Compound	Symmetry	System	Theory	Remark	Density of states within about 0.4 eV of the Fermi level [states/eV per atom]
Ta5Si3N	P63/mcm, No. 193	neutral tantalum vacancy (8-fold site), 36-atom host supercell	PBEsol	-	0.391
SrAu3Ga2	P6/mmm, No. 191	-	PBEsol	doubtful	0.425
NbW3Al2N6	R3	C substituting for N (site 3 of 4), 5.56% C	LDA	doubtful: the cells may differ in a second way, such as a distortion that only some of them made, so their differences needn't come from the stated change	0.313
Ba2CuO3	Immm, No. 71	nitrogen substituting for oxygen (next to 1 Cu), doped with 6.67% nitrogen	HISS	-	0.035
ScPt2Si2	P4/nmm, No. 129	tin substituting for silicon (4-fold site), 1-in-16 replacement	r2SCAN+rVV10	-	0.423
ScRuGa3	Pm-3m, No. 221	cadmium substituting for gallium (14-fold site), 1-in-18 replacement	HSE06	-	0.290
CoNi2CuAl4	R-3m, No. 166	neutral aluminum-on-nickel antisite, 32-atom host supercell	HSE06	-	0.289
WAl5	P6322	La substituting for W, 25% La	HSE06	-	0.243